hybrid DFT (HSE06) gives the complex formed by Sb at the Sn position and a Sn vacancy defect in rutile SnO<sub>2</sub> (P4<sub>2</sub>/mnm, tetragonal) (charge -2, spin 1/2, about C1 symmetry, nucleus: O with 2 Sn at 2.06 to 2.09 Å, with the most spin) (remark: not fully relaxed) an integrated p spin density inside the atomic PAW sphere of 0.723 electrons.

DFT (r2SCAN) gives a Ga dangling bond with As, As, O back bonds plus an extra Cl, near the interface of Al<sub>2</sub>O<sub>3</sub> and cation-terminated In<sub>0.5</sub>Ga<sub>0.5</sub>As(001) (0.3 Å into the In0.5Ga0.5As from interface 2, the lower cation-terminated (001) face of In0.5Ga0.5As against Al2O3) (remark: one site in one model; the site was built around H, so may be tight; a lower structure may be missing; the passivant also bonds to other atoms; not checked against measurements) a detachment energy of chlorine as a free atom, with the charge state staying at 0 of 4.06 eV, a Cl BE w.r.t. isolated atom (Fermi level at In<sub>0.5</sub>Ga<sub>0.5</sub>As VB maximum, positive = bound) of 3.19 eV, a binding energy relative to an isolated Cl atom with the Fermi level at midgap of In<sub>0.5</sub>Ga<sub>0.5</sub>As (positive = bound) of 3.28 eV and an E<sub>b</sub> vs. free Cl atom (E<sub>F</sub> = E<sub>c</sub> of In<sub>0.5</sub>Ga<sub>0.5</sub>As, > 0 if bound) of 3.38 eV.

r²SCAN + one-dimensional multiphonon theory with HSE06 coupling predicts that Cu at the Si position in zinc blende SiC (net spin 3 μB at charge 0 and 2 μB at charge -1) (remark: the spin is unsure; from an extrapolated curve; other routes probably dominate; such values missed their lab check badly, and real capture can be far faster) has a direct non-radiative multiphonon capture cross-section for electrons at room temperature, defect initially in charge state 0 of 5.4e-17 cm².

HSE06 on r²SCAN geometries gives a Ga atom (with a share of the trapped electrons; neighbours O at 1.90, 1.90 and 1.91 Å; nearest metal Ga at 2.39 Å; 2.25 Å from the defect) at an O vacancy holding one H (charge -1; as H on metal; the missing O was bonded to 3 Ga; nearest metals Ga at 1.9 Å, Ga at 2.2 Å, Ga at 2.5 Å, Ga at 2.5 Å and Ga at 2.9 Å) in amorphous ternary oxide containing indium and gallium in a mole ratio of 1 to 2 (remark: such values missed their lab check; a learned potential made the glass; metals trap two of the electrons, and in HSE06 such forms are almost never as stable as charge +1; includes a lasting rearrangement of the glass) a ⁷¹Ga C_Q of -21.9 MHz and a quadrupole asymmetry parameter η of 0.33.

DFT-PBEsol gives O_i at the 52.2° Σ75 (3 -4 0)/(2 -11 10) asymmetric GB in NiAl (CsCl type) (site ranked 17 of 141 from the most stable by a learned potential, 0.81 solute atoms per nm²) (remark: not checked against measurements; counted from an added atom in the bulk, though it's lower there on a host's site; may depend on the cell's size) a segregation energy from an interstitial site in bulk NiAl (negative if bound) of -1.28 eV.

DD-RSH-CAM gives Ba at the Al position in aluminum antimonide AlSb (remark: this method missed its lab check on levels) a zero-phonon transition energy for electron capture by the q = 0 defect of 1.06 eV.

RPBE-D3//r²SCAN+rVV10 predicts that SiHMe3 adsorbed on aminated monoclinic HfO2(001), with 3.8 bridging NH2 and 3.8 bridging OH per nm² (coverage 0.95 per nm², intact) (remark: not checked against measurements; the surface is metastable, as it has a lower form) has an E<sub>slab</sub>+ads − E<sub>slab</sub> − E<sub>ads</sub>,free of -0.57 eV.

LAK on r²SCAN geometries gives an O atom (bonded to 3 In and 1 Ga; to 2 In and 1 Ga without the defect; 2.91 Å from the defect) at an O vacancy (charge +2; the missing O was bonded to 4 In; nearest metals In at 2.0 Å, In at 2.2 Å, In at 2.3 Å, In at 2.3 Å and Ga at 3.4 Å) in amorphous 10:1:1 indium-gallium-zinc oxide (remark: such values missed their lab check; a learned potential made the glass) an electric quadrupole coupling constant C_Q of the O-17 nucleus of -3.53 MHz.